Relaxed structures from a DFT study of CH3N(CH)CH adsorbed on Al/Ru-terminated RuAl(110)

They can include metastable forms and reference structures, such as a clean host or a free molecule. Learned potentials proposed many of the starting structures, and made any amorphous part.

A slab (Al32C3H5NRu32), relaxed in rev-vdW-DF2 with the first 32 atoms held:
73
Lattice="10.3674 0 0 -3.4558 9.7744 0 0 0 25" pbc="T T F"
Ru 0.864 1.222 6
Al 3.456 1.222 6
Ru 6.048 1.222 6
Al 8.639 1.222 6
Al 0 3.665 6
Ru 2.592 3.665 6
Al 5.184 3.665 6
Ru 7.776 3.665 6
Ru -0.864 6.109 6
Al 1.728 6.109 6
Ru 4.32 6.109 6
Al 6.912 6.109 6
Al -1.728 8.553 6
Ru 0.864 8.553 6
Al 3.456 8.553 6
Ru 6.048 8.553 6
Al 0 0 8.116
Ru 2.592 0 8.116
Al 5.184 0 8.116
Ru 7.776 0 8.116
Ru -0.864 2.444 8.116
Al 1.728 2.444 8.116
Ru 4.32 2.444 8.116
Al 6.912 2.444 8.116
Al -1.728 4.887 8.116
Ru 0.864 4.887 8.116
Al 3.456 4.887 8.116
Ru 6.048 4.887 8.116
Ru -2.592 7.331 8.116
Al 0 7.331 8.116
Ru 2.592 7.331 8.116
Al 5.184 7.331 8.116
Ru 0.864 1.224 10.21
Al 3.451 1.225 10.193
Ru 6.049 1.219 10.231
Al 8.644 1.229 10.169
Al 0 3.665 10.206
Ru 2.59 3.665 10.21
Al 5.184 3.665 10.223
Ru 7.778 3.666 10.21
Ru -0.864 6.107 10.21
Al 1.723 6.103 10.167
Ru 4.318 6.111 10.23
Al 6.916 6.106 10.193
Al -1.728 8.553 10.223
Ru 0.867 8.552 10.23
Ru 6.044 8.553 10.231
Al 3.455 8.552 10.28
Ru 2.612 0.05 12.297
Ru 4.282 2.407 12.298
Ru 9.48 2.41 12.279
Al 1.677 2.481 12.342
Al -1.675 4.852 12.342
Ru 0.891 4.926 12.277
Ru 6.088 4.922 12.298
Ru 7.753 7.283 12.298
Al 5.144 7.355 12.329
Al 1.765 9.745 12.329
Ru 7.808 0.046 12.44
Al 6.874 2.475 12.35
Al 3.498 4.853 12.351
Ru 2.557 7.281 12.444
Al -0.046 7.359 12.351
Al -3.413 9.749 12.351
C 4.151 9.527 14.347
C 2.768 7.578 14.353
N 3.458 8.553 15.023
H 8.097 0.434 15.06
H 2.283 6.892 15.063
C 3.499 8.56 16.497
H 4.509 8.3 16.845
H 2.783 7.826 16.883
H 3.232 9.558 16.869

A slab (Al32C3H5NRu32), relaxed in rev-vdW-DF2 with the first 32 atoms held:
73
Lattice="10.3674 0 0 -3.4558 9.7744 0 0 0 25" pbc="T T F"
Ru 0.864 1.222 6
Al 3.456 1.222 6
Ru 6.048 1.222 6
Al 8.639 1.222 6
Al 0 3.665 6
Ru 2.592 3.665 6
Al 5.184 3.665 6
Ru 7.776 3.665 6
Ru -0.864 6.109 6
Al 1.728 6.109 6
Ru 4.32 6.109 6
Al 6.912 6.109 6
Al -1.728 8.553 6
Ru 0.864 8.553 6
Al 3.456 8.553 6
Ru 6.048 8.553 6
Al 0 0 8.116
Ru 2.592 0 8.116
Al 5.184 0 8.116
Ru 7.776 0 8.116
Ru -0.864 2.444 8.116
Al 1.728 2.444 8.116
Ru 4.32 2.444 8.116
Al 6.912 2.444 8.116
Al -1.728 4.887 8.116
Ru 0.864 4.887 8.116
Al 3.456 4.887 8.116
Ru 6.048 4.887 8.116
Ru -2.592 7.331 8.116
Al 0 7.331 8.116
Ru 2.592 7.331 8.116
Al 5.184 7.331 8.116
Ru 0.878 1.242 10.189
Al 3.457 1.216 10.215
Ru 6.053 1.229 10.21
Al 8.627 1.232 10.244
Al -0.006 3.665 10.215
Ru 2.588 3.66 10.213
Al 5.176 3.672 10.221
Ru 7.775 3.662 10.211
Ru -0.859 6.116 10.21
Al 1.737 6.104 10.221
Ru 4.322 6.112 10.21
Al 6.922 6.112 10.224
Al -1.714 8.544 10.244
Ru 6.032 8.53 10.177
Ru 0.861 8.551 10.211
Al 3.455 8.563 10.224
Al 6.894 9.75 12.088
Ru 4.309 2.415 12.299
Al 6.887 2.467 12.3
Ru 0.84 4.867 12.299
Ru 6.06 4.907 12.302
Al 8.639 4.875 12.339
Al 0.03 7.316 12.3
Ru 2.607 7.349 12.302
Al 5.181 7.327 12.348
Al 1.717 9.77 12.339
Ru 2.533 0.015 12.423
Ru 7.794 0.003 12.4
Ru -0.83 2.393 12.423
Al 1.735 2.454 12.373
Al 3.452 4.882 12.362
Ru -2.595 7.349 12.4
C 9.383 0.788 13.824
C -2.385 9.109 13.824
N 6.905 9.766 14.488
H 8.662 1.14 14.576
H -1.813 8.546 14.576
H 5.885 8.323 15.667
C 6.519 9.219 15.793
H 9.416 0.206 16.353
H -2.945 8.946 16.353

A slab (Al32C3H5NRu32), relaxed in rev-vdW-DF2 with the first 32 atoms held:
73
Lattice="10.3674 0 0 -3.4558 9.7744 0 0 0 25" pbc="T T F"
Ru 0.864 1.222 6
Al 3.456 1.222 6
Ru 6.048 1.222 6
Al 8.639 1.222 6
Al 0 3.665 6
Ru 2.592 3.665 6
Al 5.184 3.665 6
Ru 7.776 3.665 6
Ru -0.864 6.109 6
Al 1.728 6.109 6
Ru 4.32 6.109 6
Al 6.912 6.109 6
Al -1.728 8.553 6
Ru 0.864 8.553 6
Al 3.456 8.553 6
Ru 6.048 8.553 6
Al 0 0 8.116
Ru 2.592 0 8.116
Al 5.184 0 8.116
Ru 7.776 0 8.116
Ru -0.864 2.444 8.116
Al 1.728 2.444 8.116
Ru 4.32 2.444 8.116
Al 6.912 2.444 8.116
Al -1.728 4.887 8.116
Ru 0.864 4.887 8.116
Al 3.456 4.887 8.116
Ru 6.048 4.887 8.116
Ru -2.592 7.331 8.116
Al 0 7.331 8.116
Ru 2.592 7.331 8.116
Al 5.184 7.331 8.116
Ru 0.864 1.222 10.196
Al 3.454 1.226 10.216
Ru 6.048 1.222 10.209
Al 8.641 1.218 10.216
Al 0.001 3.666 10.229
Ru 2.583 3.672 10.216
Al 5.179 3.666 10.216
Ru 7.769 3.656 10.195
Ru -0.864 6.109 10.227
Al 1.728 6.108 10.23
Ru 4.32 6.109 10.195
Al 6.911 6.11 10.23
Ru 6.056 8.546 10.217
Al -1.73 8.553 10.23
Ru 0.871 8.563 10.194
Al 3.46 8.553 10.216
Ru 2.599 0.03 12.301
Al 5.189 0.007 12.344
Al 6.908 2.437 12.344
Ru 9.498 2.416 12.3
Al 1.713 2.464 12.307
Ru 4.311 2.451 12.304
Al 8.607 4.843 12.295
Al 3.433 4.895 12.305
Ru 6.022 4.872 12.3
Ru 2.616 7.348 12.3
Al 5.206 7.323 12.307
Al 0.031 7.377 12.29
Al -3.441 9.756 12.306
Ru 4.329 9.768 12.304
Ru 0.792 4.938 12.495
Ru -2.521 7.281 12.493
C 0.146 5.431 14.249
C -1.845 6.837 14.252
N -0.847 6.138 14.898
H 0.82 4.981 15.001
H -2.497 7.322 15
C -0.778 6.195 16.372
H 0.007 6.899 16.684
H -0.549 5.197 16.766
H -1.742 6.527 16.771

A slab (Al32C3H5NRu32), relaxed in rev-vdW-DF2 with the first 32 atoms held:
73
Lattice="10.3674 0 0 -3.4558 9.7744 0 0 0 25" pbc="T T F"
Ru 0.864 1.222 6
Al 3.456 1.222 6
Ru 6.048 1.222 6
Al 8.639 1.222 6
Al 0 3.665 6
Ru 2.592 3.665 6
Al 5.184 3.665 6
Ru 7.776 3.665 6
Ru -0.864 6.109 6
Al 1.728 6.109 6
Ru 4.32 6.109 6
Al 6.912 6.109 6
Al -1.728 8.553 6
Ru 0.864 8.553 6
Al 3.456 8.553 6
Ru 6.048 8.553 6
Al 0 0 8.116
Ru 2.592 0 8.116
Al 5.184 0 8.116
Ru 7.776 0 8.116
Ru -0.864 2.444 8.116
Al 1.728 2.444 8.116
Ru 4.32 2.444 8.116
Al 6.912 2.444 8.116
Al -1.728 4.887 8.116
Ru 0.864 4.887 8.116
Al 3.456 4.887 8.116
Ru 6.048 4.887 8.116
Ru -2.592 7.331 8.116
Al 0 7.331 8.116
Ru 2.592 7.331 8.116
Al 5.184 7.331 8.116
Ru 0.875 1.218 10.202
Al 3.459 1.249 10.228
Ru 6.071 1.22 10.211
Al 8.656 1.237 10.181
Al 5.17 3.65 10.238
Al 0 3.663 10.226
Ru 2.593 3.675 10.223
Ru 7.767 3.666 10.21
Ru -0.854 6.103 10.211
Al 1.743 6.128 10.236
Ru 4.329 6.111 10.215
Al 6.924 6.106 10.211
Al -1.745 8.54 10.213
Ru 0.839 8.544 10.178
Al 3.451 8.536 10.25
Ru 6.033 8.552 10.202
Al 1.656 9.744 12.166
Ru 9.5 2.388 12.299
Al 1.719 2.47 12.318
Ru 0.895 4.916 12.309
Al 3.48 4.882 12.339
Ru 6.058 4.893 12.297
Al -0.015 7.337 12.342
Al 5.196 7.317 12.29
Ru 7.773 7.304 12.307
Al 6.899 9.732 12.329
Ru -0.925 9.773 12.284
Ru 7.778 0.047 12.37
Al 6.914 2.464 12.362
Al -1.696 4.85 12.353
Ru 2.572 7.403 12.438
Ru 4.36 2.337 12.495
C 2.992 9.26 13.83
C 4.821 1.341 14.16
H 3.468 8.542 14.518
N 5.569 0.315 14.637
H 4.194 1.76 14.964
H 1.382 8.67 16.022
C 1.928 9.626 16.02
H 2.911 9.48 16.489
H 4.816 0.599 16.585
